Simulation summary

BaPtZnIn (space group R3m, #160) | r2SCAN meta-GGA | elastic stiffness constant C11: 105 GPa | elastic stiffness constant C12: 57.7 GPa | elastic stiffness constant C13: 32.1 GPa | elastic stiffness constant C33: 71.1 GPa | elastic stiffness constant C44: 11.8 GPa | elastic stiffness constant C14: -3.9 GPa
Ce2Th3O9 (space group I-4m2, #119) | r²SCAN+U | thorium 5f occupation number per atom: 0.6 | VBM-referenced center of mass of the occupied Th 5f partial DOS: -3.89 eV | oxygen 2p occupation number per atom: 4.7 | VBM-referenced center of mass of the occupied O 2p partial DOS: -4.18 eV
C10H12Nd2O14 (space group P-1, #2) | r²SCAN+rVV10 (remark: 4f levels left out) | energy above the ground-state hull: 89 meV/atom | mass density: 2.90 g cm⁻³
CaSc2Ga6 (space group P6/mmm) | r2SCAN meta-GGA | NN Ga–Ga separation: 2.42 Å | shortest Sc–Ga bond length: 3.03 Å | shortest Ca–Ga bond length: 3.06 Å